Q: What does DFT-r2SCAN give for orthorhombic ZnSiSO2 (Pmc21, #26) (under 4 GPa pressure)?
A: The calculated band gap is 2.33 eV.

Q: What does r²SCAN+D4 give for monoclinic ordered Al3.5Ga0.5CO4 (Cm, #8)?
A: The calculated band gap is 4.12 eV.

Task: estimate the rSCAN result for cubic Tl4SbBi3 (P-43m, #215) (at the lattice parameters of In4SbBi3).
Answer: calculated band gap 0.00 eV

Q: What does DFT-HSE06 give for cubic LaYCu2 (Fm-3m, #225)?
A: The calculated band gap is 0.00 eV.

Q: What does DFT-HSE06 give for tetragonal AgCuIn2Te4 (I-42m, #121) (+2% biaxial strain in (001), no Poisson relaxation)?
A: The calculated band gap is 0.60 eV.

Q: What does OFR2 give for Sc4AsSb2Bi (P2/m) (-3.6% biaxial strain in the (001) plane, other dimensions held)?
A: The calculated band gap is 0.00 eV.

Q: What does LDA (VWN) give for orthorhombic BrCl (bromine monochloride) (Cmcm, #63) ((100)-plane biaxial strain: -0.5%)?
A: The calculated band gap is 1.76 eV.

Q: What does GLLB-SC give for trigonal GeSi2 (P-3m1, #164) ((0001)-plane biaxial strain: +3%)?
A: The calculated band gap is 0.79 eV.

Q: What does DFT (LDA) give for trigonal Cd4Hg2STe5 (P3m1, #156) ((0001)-plane biaxial strain: +1%)?
A: The calculated band gap is 0.00 eV.

Q: What does DFT-HSE06 give for orthorhombic Ba2SrS3 (Immm, #71)?
A: The calculated band gap is 3.17 eV.

Q: What does DD-r²SCANH give for tetragonal K2TaSBr5 (I4mm, #107)?
A: The calculated band gap is 3.85 eV.

Q: What does HSEsol give for K3NaSe2 (P-4m2) (on the lattice of K3NaTe2)?
A: The calculated band gap is 2.37 eV.

Task: estimate the DFT-HSE06 result for rhombohedral CaLaNb2O6 (R32, #155).
Answer: calculated band gap 0.00 eV

Task: estimate the rev-vdW-DF2 result for ScNiMg (P-62m).
Answer: calculated band gap 0.00 eV

Task: estimate the DFT-HSE06 result for monoclinic ordered Y2NBr1.5Cl1.5 (Cm, #8).
Answer: calculated band gap 3.06 eV

Q: What does DFT-HSE06 give for double perovskite Ba2ScNbO6 (Fm-3m, #225) (under 16 GPa pressure)?
A: The calculated band gap is 4.39 eV.

Q: What does LDA (VWN) give for tetragonal In7PSb6 (I-4m2, #119)?
A: The calculated band gap is 0.00 eV.

Q: What does DFT-HSE06 give for monoclinic ordered Sn0.75Si0.25O2 (C2/m, #12)?
A: The calculated band gap is 3.25 eV.

Task: estimate the r²SCAN+D3(BJ)-ATM result for rhombohedral CdZn2In2O6 (R3m, #160) ((11-20)-plane biaxial strain: +3%).
Answer: calculated band gap 0.67 eV

Q: What does DFT-r2SCAN give for orthorhombic V6NbMo (Amm2, #38)?
A: The calculated band gap is 0.00 eV.

Q: What does TM give for tetragonal BaCdGa3 (I-4m2, #119)?
A: The calculated band gap is 0.00 eV.

Task: estimate the r²SCAN+rVV10 result for tetragonal ordered SrS0.5Te0.5 (P4/mmm, #123) (at the lattice parameters of Ba2STe).
Answer: calculated band gap 2.59 eV

Task: estimate the DD-r²SCANH result for tetragonal ordered Sn0.5Si0.5O2 (I-4, #82) ((001)-plane biaxial strain: +4.5%).
Answer: calculated band gap 7.84 eV

Q: What does r²SCAN+D3(BJ) give for YScCu2O4 (P-3m1)?
A: The calculated band gap is 2.68 eV.

Q: What does DFT (LDA) give for monoclinic ordered BeSiAs0.5P1.5 (C2, #5)?
A: The calculated band gap is 0.80 eV.

Q: What does DFT-r2SCAN give for orthorhombic V3Co6ZnGa2 (Immm, #71)?
A: The calculated band gap is 0.00 eV.

Q: What does N12-SX give for trigonal MgCa2F6 (P-31m, #162) (uniaxial [0001] strain of -3%)?
A: The calculated band gap is 9.18 eV.

Task: estimate the DD-r²SCANH result for rhombohedral RbRhS2 (R3m, #160).
Answer: calculated band gap 2.03 eV

In experiments on unstrained YN (Fm-3m), the band gap is 1.5 eV.
Q: What does GW (G0W0@HSE06) give for rock-salt yttrium nitride (Fm-3m, #225) ([001] axis strained by +3%, remaining dimensions unchanged)?
A: The calculated band gap is 1.15 eV.

Task: estimate the DFT-HSE06 result for orthorhombic Pt5Pb3 (Cmmm, #65).
Answer: calculated band gap 0.00 eV

Task: estimate the AM05+SOC result for orthorhombic In3P2Sb (Imm2, #44) (remark: doubtful: the gap is so narrow that the bands may be crossed or inverted).
Answer: calculated band gap 0.04 eV

Q: What does DFT-HSE06 give for tetragonal MgCd2Sn2Te5 (I-4m2, #119)?
A: The calculated band gap is 0.58 eV.